Calculated properties

SevenNet-l3i5 (machine-learned potential) gives Cs5AuO2Se (P4/mmm) an arithmetic mean of the Voigt and Reuss shear moduli of 5.88 GPa, an E_VRH of 16.03 GPa, a stiffness matrix element C11 of 31.61 GPa, a stiffness matrix element C12 of 8.55 GPa, a stiffness matrix element C13 of 13.70 GPa and a stiffness matrix element C33 of 46.26 GPa.
LAK predicts that CdAg2GeS2Se2 (No. 42) has an effective mass of electrons of 0.14 m_0.
HSE06 predicts that InCo2B2 (No. 65) has a volume per atom of 10.0 Å^3/atom.
rVV10 predicts that SnWTa2S8 (No. 156) has an average DOS within approximately ±0.4 eV of the Fermi level of 0.393 states/eV per atom.
PBEsol gives AlRhTiMg (No. 216) a hole effective mass (harmonic mean over directions) of 1.039 m_0, an arithmetic mean of the Voigt and Reuss shear moduli of 64.61 GPa, an E_VRH of 168.0 GPa, a stiffness matrix element C11 of 182.1 GPa and a stiffness matrix element C12 of 118.9 GPa.
PBEsol gives Ba2ScBiO6 (R-3) a lattice constant a of 5.904 Å, a c of 14.43 Å, a D_calc of 7.144 g/cm3 and a mean nearest-neighbour distance of 2.230 Å.
r2SCAN predicts that ZrSrF6 (No. 225) (remark: doubtful) has an effective mass of electrons of 3.52 m_0.
LDA predicts that K2CdSnO4 (I-4) has a volume per atom of 17.1 Å^3/atom.